Within r²SCAN, a neutral gallium-on-aluminum antisite in Sr-Ga-Al-Sn compound Sr5Ga2Al3Sn (P-6m2) (33-atom supercell) is found to have a DOS near EF (about ±0.4 eV) of 0.327 states/eV per atom.